Compound  System  Functional  Remark  Result
breaking of the Si-N bond in a cluster model of SiCN, Si(OH)3-NHCH3, on reaction with F⁻ in the aqueous phase  microsolvated by 3 extra waters, 1 mol/L etchant, associative route  PBE0-D3(BJ)/SMD//B3LYP-D4  this method missed its lab check  G_rel of the reactant complex (RC) at 25 °C, with the infinitely separated reactants set to zero 21.4 kJ mol⁻¹; Gibbs free energy of the first transition state (Si-F bond formation) relative to the separated reactants at 25 °C 45.2 kJ mol⁻¹; Gibbs free energy of the first intermediate (adduct) relative to the separated reactants at 25 °C 40.6 kJ mol⁻¹; Gibbs free energy change from the isolated reactants to the second transition state (hydrogen transfer) at 25 °C 38.5 kJ mol⁻¹; free energy of intermediate 2 (an adduct) with respect to the isolated reactants at 25 °C 20.3 kJ mol⁻¹; ΔG‡ for H transfer via TS3 measured from the separated reactants at 25 °C 22.1 kJ mol⁻¹
breaking of the Ti-O bond in a cluster model of TiO2, Ti(OH)2F-OTi(OH)3, on reaction with F⁻ in the aqueous phase  3 additional explicit water molecules, 1 M etchant, pathway in which the metal first binds the incoming group  ωB97M-V/C-PCM//B3LYP-D4  this method missed its lab check; includes the metal's uptake of water; the metal may hold too few waters; forms with a further bridge, which can be much lower, were left out  G_rel of the reactant complex (RC) at 25 °C, with the infinitely separated reactants set to zero -19.7 kJ mol⁻¹; Gibbs free energy of the first transition state (Ti-F bond formation) relative to the separated reactants at 25 °C 1.7 kJ mol⁻¹; relative free energy ΔG of IM1 at 25 °C (bond still intact, new ligand other than water at the metal centre, separated reactants taken as zero) -51.2 kJ mol⁻¹; Gibbs free energy change from the isolated reactants to the second transition state (hydrogen transfer) at 25 °C -3.4 kJ mol⁻¹; Gibbs free energy of the second intermediate (bond intact, new non-water ligand on the metal) relative to the separated reactants at 25 °C -22.7 kJ mol⁻¹; Gibbs free energy of TS3 (Ti-O bond cleavage) relative to the separated reactants at 25 °C -5.4 kJ mol⁻¹
reaction of the SiGe model cluster GeH2(SiH3)-SiH3 with two molecules of HF in water that breaks the Ge–Si bond  direct mechanism with no adduct intermediate, 3 additional explicit waters, preformed etchant complex at 1 mol/L  LC-ωPBE-D3(BJ)/SMD//B3LYP-D4  this method missed its lab check  G_rel of the reactant complex (RC) at 25 °C, with the infinitely separated reactants set to zero 29.1 kJ mol⁻¹; ΔG(TS) vs. isolated reactants at 25 °C (Ge–F formation, Ge–Si scission, 4 H transfers) 188.5 kJ mol⁻¹; ΔG(separated reactants → product complex) at 25 °C 30.7 kJ mol⁻¹
reaction of HF with SiH2(OH)–Ge(SiH3)3 (model compound for SiGe) that cleaves the Si–Ge linkage in aqueous solution  microsolvated by 3 extra waters, 1 mol/L etchant, associative route  ωB97M-V/SMD//B3LYP-D4  this method missed its lab check  G_rel of the reactant complex (RC) at 25 °C, with the infinitely separated reactants set to zero 20.7 kJ mol⁻¹; Gibbs activation energy ΔG‡ of TS1 measured from the separate reactants (2 H transfers with formation of the Si-F bond, 25 °C) 53.2 kJ mol⁻¹; Gibbs free energy of the first intermediate (adduct) relative to the separated reactants at 25 °C 45.0 kJ mol⁻¹; ΔG of the second intermediate vs. separated reactants (bond broken, new group bound to the center, 25 °C) 27.9 kJ mol⁻¹; ΔG‡ for H transfer via TS3 measured from the separated reactants at 25 °C 28.3 kJ mol⁻¹; ΔG(separated reactants → product complex) at 25 °C -72.7 kJ mol⁻¹
OH⁻ attack on an InCl2(H2O)-SbH2 cluster representing InSb with In–Sb bond rupture in aqueous medium  3 additional explicit water molecules, 1 M etchant, hydrolysis  ωB97M-V/C-PCM//B3LYP-D4  this method missed its lab check; includes the metal's uptake of water; the metal may hold too few waters  G_rel of the reactant complex (RC) at 25 °C, with the infinitely separated reactants set to zero -55.3 kJ mol⁻¹; Gibbs energy of the intermediate relative to the separated reactants (with the bond broken and no new group other than water on the metal, 25 °C) 37.9 kJ/mol; Gibbs free energy change from the isolated reactants to the second transition state (hydrogen transfer) at 25 °C 53.7 kJ mol⁻¹; ΔG(separated reactants → product complex) at 25 °C -10.3 kJ mol⁻¹
aqueous reaction Si(NH2)F2-NHSiH3 + HF + H3O⁺ (Si–N cleavage, silicon nitride cluster model)  microsolvated by 3 additional H2O, c(preassociated etchant) = 1 mol/L, associative path  LC-ωPBE-D3(BJ)/SMD//B3LYP-D4  this method missed its lab check  G_rel of the reactant complex (RC) at 25 °C, with the infinitely separated reactants set to zero 18.5 kJ mol⁻¹; ΔG at 25 °C from the separated reactants to the first transition state (Si–O bond formation with hydrogen transfer) 27.5 kJ mol⁻¹; Gibbs free energy of the first intermediate (adduct) relative to the separated reactants at 25 °C -21.2 kJ mol⁻¹; Gibbs free energy of TS2 (3 H transfers) relative to the separated reactants at 25 °C -19.0 kJ mol⁻¹; free energy of intermediate 2 (an adduct) with respect to the isolated reactants at 25 °C -25.9 kJ mol⁻¹; ΔG‡ for H transfer via TS3 measured from the separated reactants at 25 °C -23.1 kJ mol⁻¹
breaking of the Si-N bond in a cluster model of SiCN, Si(CH2SiH3)(OH)2-NHSiH3, on reaction with F⁻ in the aqueous phase  microsolvated by 3 extra waters, 1 mol/L etchant, associative route  r2SCAN-D4/SMD//B3LYP-D4  this method missed its lab check  G_rel of the reactant complex (RC) at 25 °C, with the infinitely separated reactants set to zero 9.9 kJ mol⁻¹; Gibbs free energy of the first transition state (Si-F bond formation) relative to the separated reactants at 25 °C 45.5 kJ mol⁻¹; Gibbs free energy of the first intermediate (adduct) relative to the separated reactants at 25 °C 36.8 kJ mol⁻¹; Gibbs free energy change from the isolated reactants to the second transition state (hydrogen transfer) at 25 °C 64.0 kJ mol⁻¹; free energy of intermediate 2 (an adduct) with respect to the isolated reactants at 25 °C 55.3 kJ mol⁻¹; ΔG(separated reactants → product complex) at 25 °C -6.5 kJ mol⁻¹
hydrolysis of the B–N bond in the SiBN cluster model B(OH)2-NHSiH3 by H2O in aqueous solution  3 additional explicit water molecules, pure water, associative mechanism  DLPNO-CCSD(T)/CBS//B3LYP-D4 plus ωB97M-V/SMD solvation  this method missed its lab check  G_rel of the reactant complex (RC) at 25 °C, with the infinitely separated reactants set to zero 15.3 kJ mol⁻¹; Gibbs free energy of the first intermediate (adduct) relative to the separated reactants at 25 °C 72.1 kJ mol⁻¹; Gibbs free energy of TS2 (3 H transfers) relative to the separated reactants at 25 °C 96.1 kJ mol⁻¹; free energy of intermediate 2 (an adduct) with respect to the isolated reactants at 25 °C 24.3 kJ mol⁻¹; Gibbs free energy of TS3 (B-N bond cleavage) relative to the separated reactants at 25 °C 34.1 kJ mol⁻¹; ΔG(separated reactants → product complex) at 25 °C 0.6 kJ mol⁻¹
aqueous Si(OH)3-CH2CH2SiH3 + HF reaction (Si-C cleavage, SiC or SiCO cluster model)  microsolvated by 3 extra waters, 1 mol/L etchant, associative route  ωB97M-V/C-PCM//B3LYP-D4  this method missed its lab check  G_rel of the reactant complex (RC) at 25 °C, with the infinitely separated reactants set to zero 21.0 kJ mol⁻¹; ΔG at 25 °C from the separated reactants to the first transition state (Si–F bond formation with hydrogen transfer) 82.4 kJ mol⁻¹; Gibbs free energy change for forming the intermediate adduct from the separated reactants at 25 °C 71.0 kJ mol⁻¹; TS2 free energy relative to the reactants at infinite separation (Si-C breaking, transfer of 2 H, T = 25 °C) 168.2 kJ mol⁻¹; ΔG(separated reactants → product complex) at 25 °C -95.1 kJ mol⁻¹
aqueous etch step in which H2O cleaves the Si-Si bond of Si(GeH3)2(OH)-SiH3 (cluster model of SiGe)  3 additional explicit water molecules, pure water, direct pathway without an adduct  LC-ωPBE-D3(BJ)/SMD//B3LYP-D4  this method missed its lab check  G_rel of the reactant complex (RC) at 25 °C, with the infinitely separated reactants set to zero 12.1 kJ mol⁻¹; G(TS1) − G(separated reactants) for Si–O formation, Si–Si cleavage and H transfer at 25 °C 119.4 kJ mol⁻¹; G(intermediate) − G(separated reactants) at 25 °C (bond broken, new group on the center) 108.2 kJ mol⁻¹; Gibbs free energy change from the isolated reactants to the second transition state (hydrogen transfer) at 25 °C 110.6 kJ mol⁻¹; ΔG(separated reactants → product complex) at 25 °C -65.2 kJ mol⁻¹
aqueous SiH3-Cl + H2O reaction (Si–Cl cleavage assisted by HF)  microsolvated by 3 extra waters, 1 mol/L etchant, associative route  PBE0-D3(BJ)/SMD//B3LYP-D4  this method missed its lab check  G_rel of the reactant complex (RC) at 25 °C, with the infinitely separated reactants set to zero 24.5 kJ mol⁻¹; Gibbs free energy change for forming the intermediate adduct from the separated reactants at 25 °C 23.4 kJ mol⁻¹; free energy at 25 °C of the transition state TS2 for Si–Cl cleavage with 4-fold H transfer relative to the reactants at infinite separation 27.7 kJ mol⁻¹; ΔG(separated reactants → product complex) at 25 °C 0.8 kJ mol⁻¹
oxidation of the Si–Si bond in the silicon cluster model Si(SiH3)(OH)2-SiH3 by HO2⁻ in aqueous solution  explicit solvation by 3 extra waters, 1 molar etchant, oxidation in more than one elementary step  ωB97M-V/SMD//B3LYP-D4  this method missed its lab check  G_rel of the reactant complex (RC) at 25 °C, with the infinitely separated reactants set to zero -14.9 kJ mol⁻¹; Gibbs free energy of the first transition state (Si-O bond formation) relative to the separated reactants at 25 °C 12.3 kJ mol⁻¹; Gibbs free energy change for forming the intermediate adduct from the separated reactants at 25 °C -0.9 kJ mol⁻¹; Gibbs free energy of TS2 (Si–O bond formation, Si–Si and O–O bond cleavage, 3 H transfers) relative to the separated reactants at 25 °C 10.2 kJ mol⁻¹; ΔG(separated reactants → product complex) at 25 °C -563.7 kJ mol⁻¹
Si–H bond-breaking reaction of the model silicon cluster SiH(SiH3)2-H with HF2⁻ in water  microsolvated by 3 extra waters, 1 mol/L etchant, associative route  DLPNO-CCSD(T)/CBS//B3LYP-D4 plus ωB97M-V/SMD solvation  this method missed its lab check  G_rel of the reactant complex (RC) at 25 °C, with the infinitely separated reactants set to zero 33.0 kJ mol⁻¹; Gibbs activation energy ΔG‡ of TS1 measured from the separate reactants (2 H transfers with formation of the Si-F bond, 25 °C) 84.1 kJ mol⁻¹; Gibbs free energy change for forming the intermediate adduct from the separated reactants at 25 °C 75.3 kJ mol⁻¹; free energy of the second transition state (Si–H bond breaking and hydrogen transfer) with respect to the isolated reactants at 25 °C 87.4 kJ mol⁻¹; ΔG(separated reactants → product complex) at 25 °C -37.0 kJ mol⁻¹
Ge cluster model GeH2F-GeH3 undergoing Ge-Ge oxidation by peroxyacetic acid in water  explicit solvation by 3 extra waters, 1 molar etchant, oxidation in more than one elementary step  PBE0-D3(BJ)/SMD//B3LYP-D4  this method missed its lab check  G_rel of the reactant complex (RC) at 25 °C, with the infinitely separated reactants set to zero 22.2 kJ mol⁻¹; Gibbs free energy change for forming the intermediate adduct from the separated reactants at 25 °C 54.7 kJ mol⁻¹; Gibbs free energy of TS2 (Ge–O bond formation, Ge–Ge and O–O bond cleavage, 2 H transfers) relative to the separated reactants at 25 °C 106.9 kJ mol⁻¹; ΔG(separated reactants → product complex) at 25 °C -339.6 kJ mol⁻¹
reaction of HF with Si(NH2)3–NHSi(CH3)3 (model compound for SiCN) that cleaves the Si–N linkage in aqueous solution  microsolvated by 3 extra waters, 1 mol/L etchant, associative route  r2SCAN-D4/SMD//B3LYP-D4  this method missed its lab check  G_rel of the reactant complex (RC) at 25 °C, with the infinitely separated reactants set to zero -13.2 kJ mol⁻¹; Gibbs free energy of the first transition state (Si-F bond formation) relative to the separated reactants at 25 °C 4.1 kJ mol⁻¹; Gibbs free energy of the first intermediate (adduct) relative to the separated reactants at 25 °C -51.5 kJ mol⁻¹; free energy of intermediate 2 (an adduct) with respect to the isolated reactants at 25 °C -20.6 kJ mol⁻¹; ΔG‡ for H transfer via TS3 measured from the separated reactants at 25 °C -7.7 kJ mol⁻¹; ΔG(INT3, adduct) vs. separated reactants at 25 °C -22.8 kJ mol⁻¹
oxidation of the Si-Si linkage in SiH2(SiH3)-SiH3 (a molecular model of silicon) in aqueous media with Cl2 as the oxidant  +3 explicit H2O, 1 M etchant, 1-step oxidation  LC-ωPBE-D3(BJ)/SMD//B3LYP-D4  this method missed its lab check  G_rel of the reactant complex (RC) at 25 °C, with the infinitely separated reactants set to zero 24.5 kJ mol⁻¹; Gibbs energy of the transition state relative to the separated reactants (Si-O forms, Si-Cl forms, Si-Si breaks, Cl-Cl breaks and 2 H transfers, 25 °C) 113.3 kJ/mol; ΔG(separated reactants → product complex) at 25 °C -354.3 kJ mol⁻¹
reaction of the SiGe model cluster Ge(SiH3)(OH)2-SiH3 with two molecules of HF in water that breaks the Ge–Si bond  direct mechanism with no adduct intermediate, 3 additional explicit waters, preformed etchant complex at 1 mol/L  r2SCAN-D4/SMD//B3LYP-D4  this method missed its lab check  G_rel of the reactant complex (RC) at 25 °C, with the infinitely separated reactants set to zero 11.1 kJ mol⁻¹; TS1 Gibbs energy minus the sum of the isolated reactant Gibbs energies (Ge-F formation, Ge-Si scission, T = 25 °C) 142.7 kJ mol⁻¹; G(intermediate) − G(separated reactants) at 25 °C (bond broken, new group on the center) 137.6 kJ mol⁻¹; ΔG(separated reactants → product complex) at 25 °C -11.2 kJ mol⁻¹
aqueous cleavage of the Ge-O bond of GeH3-OH by H2O2 (keeping its O-O bond)  microsolvated by 3 extra waters, 1 mol/L etchant, associative route  r2SCAN-D4/SMD//B3LYP-D4  this method missed its lab check  G_rel of the reactant complex (RC) at 25 °C, with the infinitely separated reactants set to zero 15.1 kJ mol⁻¹; Gibbs activation energy ΔG‡ of TS1 measured from the separate reactants (4 H transfers with formation of the Ge-O bond, 25 °C) 68.2 kJ mol⁻¹; Gibbs free energy change for forming the intermediate adduct from the separated reactants at 25 °C 25.4 kJ mol⁻¹; ΔG(separated reactants → product complex) at 25 °C 17.0 kJ mol⁻¹
reaction in water of the HF2⁻ anion with the silicon nitride model compound Si(NH2)3-NHSi(NH2)3 to break the Si–N bond  microsolvated by 3 extra waters, 1 mol/L etchant, associative route  PBE0-D3(BJ)/SMD//B3LYP-D4  this method missed its lab check  G_rel of the reactant complex (RC) at 25 °C, with the infinitely separated reactants set to zero 3.1 kJ mol⁻¹; Gibbs free energy of the first transition state (Si-F bond formation) relative to the separated reactants at 25 °C 28.0 kJ mol⁻¹; Gibbs free energy of the first intermediate (adduct) relative to the separated reactants at 25 °C -28.1 kJ mol⁻¹; free energy of intermediate 2 (an adduct) with respect to the isolated reactants at 25 °C 23.6 kJ mol⁻¹; ΔG‡ for H transfer via TS3 measured from the separated reactants at 25 °C 23.5 kJ mol⁻¹; ΔG(INT3, adduct) vs. separated reactants at 25 °C 0.2 kJ mol⁻¹
wet-etch step in which aqueous OH⁻ cleaves the SiC or SiCO model cluster Si(OH)3-C(SiH3)3 at the Si-C bond  microsolvated by 3 extra waters, 1 mol/L etchant, associative route  ωB97M-V/SMD//B3LYP-D4  this method missed its lab check  G_rel of the reactant complex (RC) at 25 °C, with the infinitely separated reactants set to zero -19.4 kJ mol⁻¹; Gibbs free energy of the first transition state (Si-O bond formation) relative to the separated reactants at 25 °C 37.0 kJ mol⁻¹; Gibbs free energy change for forming the intermediate adduct from the separated reactants at 25 °C 13.8 kJ mol⁻¹; Gibbs energy at 25 °C of the second transition state, where the Si–C bond is cleaved and hydrogen is transferred, referenced to infinitely separated reactants 44.0 kJ mol⁻¹; ΔG(separated reactants → product complex) at 25 °C -82.3 kJ mol⁻¹
reaction of H3PO4 with Si(OSiH3)F2–OSiH3 (model compound for SiO2) that cleaves the Si–O linkage in aqueous solution  microsolvated by 3 extra waters, 1 mol/L etchant, associative route  ωB97M-V/C-PCM//B3LYP-D4  this method missed its lab check  G_rel of the reactant complex (RC) at 25 °C, with the infinitely separated reactants set to zero 23.8 kJ mol⁻¹; Gibbs free energy of the first intermediate (adduct) relative to the separated reactants at 25 °C 44.0 kJ mol⁻¹; free energy of intermediate 2 (an adduct) with respect to the isolated reactants at 25 °C 56.9 kJ mol⁻¹; Gibbs free energy of TS3 (Si-O bond cleavage) relative to the separated reactants at 25 °C 61.4 kJ mol⁻¹; ΔG(separated reactants → product complex) at 25 °C 53.2 kJ mol⁻¹
the aqueous cleavage of the Si-O bond of Si(OH)2F-OSi(OH)3 (a cluster model of SiO2) by water (helped by H3PO4)  3 further explicit waters, etchant at 1 mol/L, associative path  r2SCAN-D4/SMD//B3LYP-D4  this method missed its lab check  G_rel of the reactant complex (RC) at 25 °C, with the infinitely separated reactants set to zero 5.3 kJ mol⁻¹; Gibbs free energy of the first transition state (Si-O bond formation) relative to the separated reactants at 25 °C 35.8 kJ mol⁻¹; Gibbs free energy of the first intermediate (adduct) relative to the separated reactants at 25 °C 26.8 kJ mol⁻¹; free energy of intermediate 2 (an adduct) with respect to the isolated reactants at 25 °C 39.0 kJ mol⁻¹; ΔG(separated reactants → product complex) at 25 °C 9.2 kJ mol⁻¹
the aqueous oxidation of the Si-C bond of Si(OSiH3)3-CH3 (a cluster model of a low-k organosilicate) by HO2⁻  3 further explicit waters, etchant at 1 mol/L, multistep oxidation  LC-ωPBE-D3(BJ)/SMD//B3LYP-D4  this method missed its lab check  G_rel of the reactant complex (RC) at 25 °C, with the infinitely separated reactants set to zero 30.3 kJ mol⁻¹; Gibbs free energy of the first transition state (Si-O bond formation) relative to the separated reactants at 25 °C 51.4 kJ mol⁻¹; Gibbs free energy change for forming the intermediate adduct from the separated reactants at 25 °C 26.2 kJ mol⁻¹; Gibbs energy of the second transition state relative to the separated reactants (C-O forms, Si-C breaks and O-O breaks, 25 °C) 147.9 kJ/mol; ΔG(separated reactants → product complex) at 25 °C -332.7 kJ mol⁻¹
H2PO4⁻ attack on a TaO(OH)2-OTaO(OH)2 cluster representing Ta2O5 with Ta–O bond rupture in aqueous medium  3 additional explicit water molecules, 1 M etchant, pathway in which the metal first binds the incoming group  LC-ωPBE-D3(BJ)/SMD//B3LYP-D4  this method missed its lab check; includes the metal's uptake of water; the metal may hold too few waters; forms with a further bridge, which can be much lower, were left out  G_rel of the reactant complex (RC) at 25 °C, with the infinitely separated reactants set to zero -54.1 kJ mol⁻¹; Gibbs free energy of the first transition state (Ta-O bond formation) relative to the separated reactants at 25 °C -38.6 kJ mol⁻¹; relative free energy ΔG of IM1 at 25 °C (bond still intact, new ligand other than water at the metal centre, separated reactants taken as zero) -101.0 kJ mol⁻¹; Gibbs free energy change from the isolated reactants to the second transition state (hydrogen transfer) at 25 °C -68.9 kJ mol⁻¹; Gibbs free energy of the second intermediate (bond intact, new non-water ligand on the metal) relative to the separated reactants at 25 °C -76.8 kJ mol⁻¹; ΔG(separated reactants → product complex) at 25 °C -45.4 kJ mol⁻¹
reaction in water of the H2F3⁻ anion with the silicon nitride model compound Si(OH)3-NH2 to break the Si–N bond  microsolvated by 3 extra waters, 1 mol/L etchant, associative route  DLPNO-CCSD(T)/CBS//B3LYP-D4 plus ωB97M-V/SMD solvation  this method missed its lab check  G_rel of the reactant complex (RC) at 25 °C, with the infinitely separated reactants set to zero -0.7 kJ mol⁻¹; ΔG at 25 °C from the separated reactants to the first transition state (Si–F bond formation with hydrogen transfer) 23.8 kJ mol⁻¹; Gibbs free energy change for forming the intermediate adduct from the separated reactants at 25 °C -46.3 kJ mol⁻¹; Gibbs free energy of TS2 (Si–N bond cleavage) relative to the separated reactants at 25 °C -33.1 kJ mol⁻¹; ΔG(separated reactants → product complex) at 25 °C -74.9 kJ mol⁻¹
aqueous etch step in which H3PO4 breaks the Si-O bond of the Ti-silicate cluster Si(OH)3-OTi(OH)3  microsolvated by 3 extra waters, 1 mol/L etchant, associative route  ωB97M-V/SMD//B3LYP-D4  this method missed its lab check; includes the metal's uptake of water; the metal may hold too few waters; forms with a further bridge, which can be much lower, were left out  G_rel of the reactant complex (RC) at 25 °C, with the infinitely separated reactants set to zero 15.7 kJ mol⁻¹; Gibbs free energy of the first transition state (Si-O bond formation) relative to the separated reactants at 25 °C 63.3 kJ mol⁻¹; Gibbs free energy of the first intermediate (adduct) relative to the separated reactants at 25 °C 51.7 kJ mol⁻¹; Gibbs free energy change from the isolated reactants to the second transition state (hydrogen transfer) at 25 °C 74.3 kJ mol⁻¹; free energy of intermediate 2 (an adduct) with respect to the isolated reactants at 25 °C 55.5 kJ mol⁻¹; Gibbs energy ΔG at 25 °C of transition state 3 (silicon–oxygen bond cleavage accompanied by hydrogen transfer) referenced to infinitely separated reactants 73.1 kJ mol⁻¹
Si–Si bond cleavage in the silicon cluster model SiH3-SiH3 by H3PO4 in water  microsolvated by 3 additional H2O, c(etchant) = 1 mol/L, direct path without an adduct  LC-ωPBE-D3(BJ)/SMD//B3LYP-D4  this method missed its lab check  G_rel of the reactant complex (RC) at 25 °C, with the infinitely separated reactants set to zero 32.1 kJ mol⁻¹; Gibbs energy of activation Δ‡G at 25 °C referenced to the separated reactants (Si–O bond making, Si–Si bond breaking, 2 hydrogen transfers) 143.1 kJ mol⁻¹; ΔG(separated reactants → product complex) at 25 °C -41.6 kJ mol⁻¹
acidic hydrolysis of the SiC or SiCO cluster model Si(OH)3-CH2SiH3 at its Si–C bond by H3O⁺ in the aqueous phase  no further explicit waters, etchant at 1 mol/L, direct path with no adduct  PBE0-D3(BJ)/SMD//B3LYP-D4  this method missed its lab check; with so few waters the separated reactants lie too high, so the etchant seems too reactive  G_rel of the reactant complex (RC) at 25 °C, with the infinitely separated reactants set to zero -12.8 kJ mol⁻¹; ΔG‡ of the first step (H transfer) measured from the separated reactants at 25 °C 107.4 kJ mol⁻¹; G_rel (intermediate, scissile bond intact, 25 °C, zero at separated reactants) 74.8 kJ mol⁻¹; Gibbs energy of the second transition state relative to the separated reactants (Si-O forms and Si-C breaks, 25 °C) 89.7 kJ/mol; ΔG(separated reactants → product complex) at 25 °C -28.7 kJ mol⁻¹
the aqueous cleavage of the Si-Cl bond of SiCl2(OH)-Cl by acid hydrolysis with H3O⁺  3 further explicit waters, etchant at 1 mol/L, associative path  LC-ωPBE-D3(BJ)/SMD//B3LYP-D4  this method missed its lab check; probably too high, as the hydronium must stay beside the bond  G_rel of the reactant complex (RC) at 25 °C, with the infinitely separated reactants set to zero 32.7 kJ mol⁻¹; Gibbs free energy of the first transition state (Si-O bond formation) relative to the separated reactants at 25 °C 74.6 kJ mol⁻¹; Gibbs free energy of the first intermediate (adduct) relative to the separated reactants at 25 °C 72.5 kJ mol⁻¹; free energy of intermediate 2 (an adduct) with respect to the isolated reactants at 25 °C 66.1 kJ mol⁻¹; Gibbs free energy of TS3 (Si-Cl bond cleavage) relative to the separated reactants at 25 °C 73.6 kJ mol⁻¹; ΔG(separated reactants → product complex) at 25 °C 33.4 kJ mol⁻¹
OH⁻ attack on a SiF3-OSi(OH)F2 cluster representing SiO2 with Si–O bond rupture in aqueous medium  microsolvated by 3 extra waters, 1 mol/L etchant, associative route  ωB97M-V/SMD//B3LYP-D4  this method missed its lab check  G_rel of the reactant complex (RC) at 25 °C, with the infinitely separated reactants set to zero -47.2 kJ mol⁻¹; Gibbs free energy of the first intermediate (adduct) relative to the separated reactants at 25 °C -57.2 kJ mol⁻¹; Gibbs free energy of TS2 (3 H transfers) relative to the separated reactants at 25 °C -53.8 kJ mol⁻¹; free energy of intermediate 2 (an adduct) with respect to the isolated reactants at 25 °C -103.2 kJ mol⁻¹; G(TS3, Si-O forming) − G(separated reactants) at 25 °C -73.5 kJ mol⁻¹; ΔG(INT3, adduct) vs. separated reactants at 25 °C -79.3 kJ mol⁻¹
HF2⁻ attack on a Si(NH2)3-NHCH3 cluster representing SiCN with Si–N bond rupture in aqueous medium  microsolvated by 3 extra waters, 1 mol/L etchant, associative route  r2SCAN-D4/SMD//B3LYP-D4  this method missed its lab check  G_rel of the reactant complex (RC) at 25 °C, with the infinitely separated reactants set to zero -1.9 kJ mol⁻¹; Gibbs free energy of the first transition state (Si-F bond formation) relative to the separated reactants at 25 °C 21.4 kJ mol⁻¹; Gibbs free energy change for forming the intermediate adduct from the separated reactants at 25 °C -36.1 kJ mol⁻¹; Gibbs free energy of TS2 (Si–N bond cleavage) relative to the separated reactants at 25 °C -13.9 kJ mol⁻¹; ΔG(separated reactants → product complex) at 25 °C -59.8 kJ mol⁻¹
aqueous cleavage of the Si-O bond of Si(OH)2-O in the ring Si(OH)2O(Si(OH)2O)2 (a cluster model of strained SiO2) by HF2⁻  microsolvated by 3 extra waters, 1 mol/L etchant, associative route  ωB97M-V/C-PCM//B3LYP-D4  this method missed its lab check  G_rel of the reactant complex (RC) at 25 °C, with the infinitely separated reactants set to zero -19.8 kJ mol⁻¹; Gibbs free energy of the first transition state (Si-F bond formation) relative to the separated reactants at 25 °C 28.5 kJ mol⁻¹; Gibbs free energy change for forming the intermediate adduct from the separated reactants at 25 °C 27.1 kJ mol⁻¹; Gibbs free energy ΔG at 25 °C of the second transition state, in which the Si–O bond breaks and H is transferred, referenced to infinitely separated reactants 23.7 kJ mol⁻¹; ΔG(separated reactants → product complex) at 25 °C -12.2 kJ mol⁻¹